{"formula": "SiMe3(OMe) adsorbed on bare W(110)", "case": "coverage 0.88 per nm², intact", "xc": "rev-vdW-DF2", "length of the shortest adsorbate-to-surface O-W bond [angstrom]": 2.32}